Computed values

[PBE0-D3(BJ) on r2SCAN+rVV10 geometries] LaAlO3 (amorphous), reaction Al-O + H2S → Al-SH + H-O of one molecule with one Al-O bond, local environment of one typical 1.78 Å bond: 4 O around the attacked Al, 2 Al and 2 La around the departing O, with angles of 95°, 100° and 135° to the bond at the latter (remark: the same calculation in r2SCAN+rVV10 missed its lab check on reaction energies; a learned potential made the glass; other bonds change too; the search is unsure in glasses with a metal; the molecule falls apart with no barrier; includes a lasting rearrangement of the glass): reaction energy relative to the gas-phase molecule and the pristine glass (negative = exothermic) = 2.03 eV
[optB88-vdW//rev-vdW-DF2] adsorbed HI splitting into H* and I* on the Al/Sc-terminated Al3Sc (111) facet precovered with 6.0 I per nm², slab cell with a surface area of 1.16 nm² (remark: not checked against measurements): energy change of the surface reaction, each species adsorbed on its own = -1.13 eV
[r2SCAN+rVV10//rev-vdW-DF2] reaction Al(N(CH3)2)2* → Al(N(CH3)2)* + N(CH3)2* on Al-terminated D023-ZrAl3(110) (remark: this method puts whole depositions too far uphill): energy change of the surface reaction, each species adsorbed on its own = -0.01 eV
[r2SCAN+rVV10] anatase TiO2(001) ALD starting surface with 4.7 terminal hydroxyls (OH) per nm², reaction O-H* + TiCl4 → O-TiCl3* + HCl (first ligand exchange), in-plane supercell area 1.28 nm² (remark: not checked against measurements): reaction energy for the lowest-energy site found, between separated reactants and separated products = -0.54 eV
[RPBE//rev-vdW-DF2] reaction Al(N(CH3)2)2* → Al(N(CH3)2)* + N(CH3)2* on Al/Cu-terminated θ-CuAl2(101) (remark: this method puts whole depositions too far uphill): energy change of the surface reaction, each species adsorbed on its own = -0.19 eV
[RPBE//rev-vdW-DF2] the reaction HfCp2(NH)* → HfCp2N* + H* on Hf/N-terminated HfN(100) (remark: this method puts whole depositions too far uphill; an adsorbate's ring lies on the surface, and has nearly left its metal): energy change of the surface reaction, each species adsorbed on its own = 0.15 eV
[r2SCAN+rVV10//rev-vdW-DF2] HCl(ads) → Cl(ads) + H(ads) on NiSi2(111) (Si termination) with 5.2 Cl nm⁻² preadsorbed, slab cell with a surface area of 1.15 nm² (remark: not checked against measurements): energy change of the surface reaction, each species adsorbed on its own = -1.14 eV
[HSE06-D3(BJ)//r2SCAN+rVV10 with a ωB97M-V cluster correction] (100) silicon with a 2×1 dimer reconstruction and every dimer atom singly F-terminated, etch step (*Si)2(*SiF)SiF + Cl2(g) → (*Si)2SiClF + *SiClF (Cl2 breaking the Si-Si dimer bond), A_cell = 1.18 nm² (remark: not checked against measurements; the molecule's second half may instead land elsewhere or escape): ΔE (separated reactants → product) = -3.76 eV
[RPBE//rev-vdW-DF2] reaction of adsorbed N2H4 with adsorbed F to give adsorbed NH2NH and adsorbed HF on Rh(111) pre-covered with 9.9 F atoms per nm², slab cell with a surface area of 1.01 nm² (remark: not checked against measurements; an adsorbed state may be short-lived): energy change of the surface reaction, each species adsorbed on its own = -0.11 eV
[rev-vdW-DF2//r2SCAN+rVV10] clean (110) surface of IrO2, etch step *OH + *OH → *O + H2O(g) (H2O forming from OH and a neighbouring OH; once the site has reacted with 2 HCl), 1.20 nm² slab cell (remark: not checked against measurements; its electronic state is in doubt; the initial surface may have a lower form): reaction energy excluding product desorption = 1.34 eV
[r2SCAN+rVV10//rev-vdW-DF2] the reaction Al(EtCp)(CH3)* → Al(EtCp)* + CH3* on Al-terminated Ni2Al3(10-11) (remark: this method puts whole depositions too far uphill; an adsorbate's ring lies on the surface, and has nearly left its metal): energy change of the surface reaction, each species adsorbed on its own = -0.44 eV
[r2SCAN+rVV10//rev-vdW-DF2] SiH2Cl2* → SiHCl2* + H* step on a NiSi(111) slab with Ni/Si termination and 1.9 Me-amd per nm² already adsorbed, 1.54 nm² cell, Me-amd: N,N'-dimethylacetamidinate (remark: not checked against measurements; an adsorbed state may be short-lived; the layer rearranges into a higher form than its reference, and a lower one may exist; the search may have missed a lower arrangement of the layer): energy change of the surface reaction, each species adsorbed on its own = -1.26 eV
[RPBE//rev-vdW-DF2] surface reaction Al(CH3)3Cl_ads → Al(CH3)2Cl_ads + CH3_ads on NiAl(100), Al termination (remark: this method puts whole depositions too far uphill; a bond is so stretched that an adsorbate may be little more than its pieces): energy change of the surface reaction, each species adsorbed on its own = -1.02 eV
[rev-vdW-DF2] decomposition of MoOI3* into MoOI2* and I* over the Mo/Si-terminated (110) facet of MoSi2 in its tetragonal phase (remark: this method puts whole depositions too far uphill): energy change of the surface reaction, each species adsorbed on its own = 0.13 eV
[rev-vdW-DF2//r2SCAN+rVV10] (10-10) surface of fluorinated wurtzite-type ZnO, 11.9 F atoms/nm², ligand transfer F* + Al(NMe2)3 → NMe2* + AlF(NMe2)2, which hands NMe2 to a top Zn atom (originally bonded to 4 F and 1 O), 1.34 nm² slab cell (remark: not checked against measurements; the surface is metastable, as it has a lower form): energy of reaction between the separated reactants and the separated products = -1.14 eV, ΔE (separated reactants → separated products, most stable surface structure found) = -1.12 eV
[optB88-vdW//rev-vdW-DF2] H2O* → OH* + H* on ethylbenzene-precovered Ru(10-15) (1.8 molecules/nm²), 1.69 nm² cell, PhEt: ethylbenzene (remark: not checked against measurements): energy change of the surface reaction, each species adsorbed on its own = -0.88 eV
[r2SCAN+rVV10] HfAl2O5 (amorphous), reaction Al-O + H2 → Al-H + H-O of one molecule with one Al-O bond, on average for 3 bonds taken as representative (remark: this method missed its lab check on reaction energies; a learned potential made the glass; the search is unsure in glasses with a metal; many such bonds gave no path; at some sites the attacked bond doesn't fully break): reaction energy relative to the gas-phase molecule and the pristine glass (negative = exothermic) = 1.82 eV
[rev-vdW-DF2 on r2SCAN+rVV10 geometries] amorphous SiBCN with 8 at.% H (Si28B24N54C8H10 model), reaction B-N + CH3OH → B-OCH3 + H-N of one molecule with one B-N bond, attack on B bonded to 2 N and 1 C at one representative 1.44 Å bond, displacing N bonded to 2 B and 1 Si at 117° and 121° to the breaking bond (remark: the same calculation in r2SCAN+rVV10 missed its lab check on reaction energies; the glass is a bond-switching model; this glass's gap and easiest reactions may be those of defects; the attacked bond doesn't fully break; counted from a lower form of the glass): reaction energy relative to the gas-phase molecule and the pristine glass (negative = exothermic) = 0.28 eV
[rev-vdW-DF2] SiI2N(CH3)2* dissociation into N(CH3)2* and SiI2* on the Si/Ti-terminated Ti5Si3(0001) surface (remark: not checked against measurements; the program warned about an electronic state): energy change of the surface reaction, each species adsorbed on its own = -0.25 eV
[RPBE//rev-vdW-DF2] dissociation of adsorbed CH3F into adsorbed CH3 and F on Ir(100) (remark: not checked against measurements): energy change of the surface reaction, each species adsorbed on its own = -0.39 eV
[RPBE//rev-vdW-DF2] SiBr2(ads) → SiBr(ads) + Br(ads) on NbSi2(10-12) (Si termination, Si precoverage 15.6 nm⁻²), slab cell with a surface area of 1.53 nm² (remark: not checked against measurements; the surface itself rearranges; an adsorbed state may be short-lived; the layer rearranges into a lower form than its reference; the layer has a lower arrangement that the search missed; the layer is metastable): energy change of the surface reaction, each species adsorbed on its own = -0.30 eV
[r2SCAN+rVV10] methyl-terminated OSG (SiCOH) with Me/Si ≈ 0.33 (Si30C10O55H30 cell), reaction Si-O + CH3OH → Si-OCH3 + H-O of one molecule with one Si-O bond, one representative site, d(Si–O) = 1.62 Å, ∠Si–O–Si = 136°, attacked Si bound to 4 O, leaving O to 2 Si (remark: this method missed its lab check on reaction energies; the glass is a bond-switching model): reaction energy relative to the gas-phase molecule and the pristine glass (negative = exothermic) = 0.69 eV
[RPBE//rev-vdW-DF2] surface reaction cyclo[C(CO)CHCHCHCH](ads) → cyclo[C(CO)CCHCHCH](ads) + H(ads) on Pt(111) (remark: not checked against measurements): energy change of the surface reaction, each species adsorbed on its own = 0.54 eV
[rev-vdW-DF2] formation of NH2NH* and HI* from N2H4* and I* on the (001) facet of β-Mo2N terminated by both molybdenum and nitrogen (remark: not checked against measurements): energy change of the surface reaction, each species adsorbed on its own = 1.69 eV
[r2SCAN+rVV10//rev-vdW-DF2] bond-breaking step that turns adsorbed Al(CH3)2Cl2 into adsorbed Al(CH3)2Cl plus chlorine adatom on Al/Ru-terminated RuAl(110) (remark: this method puts whole depositions too far uphill; a bond is so stretched that an adsorbate may be little more than its pieces; the slab's lower magnetic state isn't used): energy change of the surface reaction, each species adsorbed on its own = -0.40 eV
[rev-vdW-DF2//r2SCAN+rVV10] otherwise H-covered Ge(001)-2×1, reaction Ge2H6(g) → GeH3* + GeH3* (dissociative adsorption; GeH3 goes to the B atom and GeH3 to the Ge atom) at the two atoms of one dimer (bare Ge and bare B), 2.56 nm² cell (remark: not checked against measurements; other bonds change too; the product isn't quite the equation's): reaction energy ΔE, separated reactants → product = -0.73 eV
[optB88-vdW//rev-vdW-DF2] bond-breaking step that turns adsorbed CH3CH2CH2C into adsorbed CH3CH2CHC plus hydrogen adatom on Co/Si-terminated CoSi2(110) (remark: not checked against measurements): energy change of the surface reaction, each species adsorbed on its own = 0.27 eV
[rev-vdW-DF2] elementary step CH3OH(ads) → CH2OH(ads) + H(ads) on Mo(110) at a toluene precoverage of 1.1 nm⁻², slab cell with a surface area of 1.75 nm² (remark: not checked against measurements): energy change of the surface reaction, each species adsorbed on its own = -0.42 eV
[r2SCAN on r2SCAN+rVV10 geometries] InGaZnO4 (amorphous), reaction In-O + HF → In-F + H-O of one molecule with one In-O bond, on average for 3 bonds taken as representative (remark: the same calculation in r2SCAN+rVV10 missed its lab check on reaction energies; a learned potential made the glass; the search is unsure in glasses with a metal; at some sites the attacked bond doesn't fully break): reaction energy relative to the gas-phase molecule and the pristine glass (negative = exothermic) = 0.03 eV
[r2SCAN+rVV10] hydrogenated amorphous SiC with 42 atomic percent hydrogen (simulated as Si40C44H60), reaction Si-Si + H2S → Si-SH + H-Si of one molecule with one Si-Si bond, on average for 3 bonds taken as representative (remark: this method missed its lab check on reaction energies; the glass is a bond-switching model; many such bonds gave no path): reaction energy relative to the gas-phase molecule and the pristine glass (negative = exothermic) = 0.92 eV
[r2SCAN+rVV10//rev-vdW-DF2] elementary step SiFI2* → SiI2* + F* on the Si-terminated ZrSi2(021) surface, axes c < a < b (remark: not checked against measurements): energy change of the surface reaction, each species adsorbed on its own = -0.26 eV
[RPBE//rev-vdW-DF2] reaction Ti(N(CH3)2)3(Cp)* → Ti(CH3NCH2)(N(CH3)2)2(Cp)* + H* on N/Ti-terminated TiN(100) (remark: this method puts whole depositions too far uphill): energy change of the surface reaction, each species adsorbed on its own = 0.05 eV